Within r2SCAN, a Zn atom (neighbours O at 1.94, 1.95 and 2.01 Å; nearest metal Zn at 2.97 Å; 1.95 Å from the defect) at an O vacancy (charge +1; the missing O was bonded to 1 Ga and 2 Zn; nearest metals Ga at 1.8 Å, Zn at 2.0 Å, Zn at 2.7 Å, Zn at 2.8 Å and Zn at 2.8 Å) in amorphous Ga-Zn mixed oxide with a molar Ga-to-Zn ratio of 1:5 (remark: a learned potential made the glass; this form is never the stable one in HSE06) is found to have a N_s↑ − N_s↓ in the atom's PAW sphere of 0.014 electrons, an atomic p spin population (PAW sphere) of 0.024 electrons and a d-orbital spin population in the atom's PAW sphere of 0.014 electrons. Within HSE06 on r2SCAN geometries, a Zn atom (bonded to 4 O; 3.78 Å from the defect) at an O vacancy holding one H (charge +1; as H on metal; the missing O was bonded to 1 In, 1 Ga and 2 Zn; nearest metals Zn at 2.0 Å, Zn at 2.0 Å, In at 2.2 Å, Ga at 2.5 Å and Zn at 3.4 Å) in amorphous phase of In-Ga-Zn-O with 1:1:2 cation stoichiometry (remark: such values missed their lab check; a learned potential made the glass) is found to have a C_Q(⁶⁷Zn) of -20.6 MHz. the gas-phase dissociative electron attachment e⁻ + Si(NMe2)3(NEtMe) → Si(NMe2)2(NEtMe) + NMe2⁻ was studied in ωB97M-V//ωB97X-D3(BJ) (remark: not checked against measurements), where its thermodynamic threshold energy at 0 K equals 3.87 eV. Within ωB97M-V//ωB97X-D3(BJ), the gas-phase dissociation Mo(CO)5(PMe3)⁺ → Mo(CO)4(PMe3) + CO⁺ (remark: not checked against measurements; far from the other functionals) is found to have a ΔE of dissociation at 0 K of 8.73 eV. aqueous [Au(NH3)(OH)] (linear, singlet) was studied in ωB97M-V/SMD//B3LYP-D4 with no outer waters, where its IAO partial charge of Au equals 0.45 e, its intrinsic atomic orbital charge on the ammonia ligand equals 0.25 e, its IAO partial charge of the OH ligand equals -0.70 e and its maximum hydrogen IAO charge equals 0.378 e. Zr5CdPb3 in P63/mcm (r2SCAN structure) was studied in r2SCAN + Boltzmann transport with a constant mean free path (remark: this method missed its lab check; so anisotropic that a polycrystal's value can lie far from the mean), where its ordinary R_H (B ∥ a, B → 0, 295 K) equals -5.07 ×10⁻¹⁰ m³/C, its low-field ordinary R_H (295 K, H ∥ c) equals 16.1 ×10⁻¹⁰ m³/C and its orientation-averaged normal Hall coefficient at 295 K (low field, negative for n-type conduction) equals 1.98 ×10⁻¹⁰ m³/C. interstitial N at the metastable form of the coincidence interface of Al3Sc(111) with N-terminated wurtzite AlN(000-1) (A = 1.16 nm² per solute, coincidence lattice of 4:13 surface meshes, azimuthal rotation 13.9°, AlN strained by 3.2% and 3.2%) was studied in PBEsol (remark: the same calculation in r2SCAN missed its lab check; an idealized interface, with no sites tried inside the AlN; the clean interface may be only metastable; the fracture surfaces are metastable; the conductor would break within itself first), where its Rice-Wang change in work of separation per solute atom, solute on the Al₃Sc fracture surface (negative if embrittling) equals 0.26 eV. Al_i in amorphous ZnSnO₃ (E_F = (E_VBM + E_CBM)/2) was studied in DD-PBE0 on r2SCAN geometries (remark: not checked against measurements; a learned potential made the glass), where its most stable charge state equals 3 e. isolated V atom on a suspended pristine 1T-TiS₂ monolayer (as adsorbed, periodic sheet model with 48 atoms) was studied in r2SCAN+rVV10, where its adatom-side work function equals 5.05 eV. Within r2SCAN, hydrogen interstitial (H_i) in a-In-Ga-Zn-O with In:Ga:Zn = 2:1:1 (remark: a learned potential made the glass; the activation energy is too high, to judge by measurements) is found to have a sample-to-sample standard deviation of the long-range migration barrier out of the deepest site, charge state +1 of 0.20 eV. Within r2SCAN+rVV10, a shorted capacitor of (0001)-oriented wurtzite-type AlN with (001)-oriented, SrO-terminated SrVO₃ electrodes (8 cation planes thick, cubic perovskite SrVO3 strained to fit the film, single domain, planes counted from the interface that the polarization points away from) (remark: not checked against measurements; an electrode reconstructed; an interface reacted) is found to have a plane-resolved DOS at E = E_F in cation plane no. 7 of 0.0086 per eV per cation and a plane-resolved DOS at E = E_F in cation plane no. 8 of 0.081 per eV per cation. Oxygen replacing nitrogen neighboring yttrium replacing aluminum (O_N–Y_Al) in 2H-aluminum nitride (ground-state structure at each charge state q) was studied in HSE06 (remark: not checked against measurements), where its formation enthalpy change ΔH_f of the defect (q = -1, E_F = E_VBM) at -1.5% hydrostatic volumetric strain equals 354 meV, its formation enthalpy change ΔH_f of the defect (q = -1, E_F = E_VBM) at +1.5% hydrostatic volumetric strain equals -348 meV, its strain-induced shift in formation energy under -2% in-plane biaxial strain on (001), q = -1, E_F = E_VBM equals 827 meV, its strain-induced shift in formation energy under +2% in-plane biaxial strain on (001), q = -1, E_F = E_VBM equals -857 meV, its E_form(ε = -1%) − E_form(ε = 0), uniaxial σ ∥ [100], q = -1, E_F = E_V, lowest-energy orientation equals 145 meV and its E_form(ε = +1%) − E_form(ε = 0), uniaxial σ ∥ [100], q = -1, E_F = E_V, lowest-energy orientation equals -166 meV.